DFT results

In4Al4Se7S (space group #6) / HSE12 (remark: doubtful: it includes the strain energy of another functional's geometry) / energy relative to the composition-weighted average of InAlS2 and InAlSe2 in their Pnma forms: -1.603 meV per atom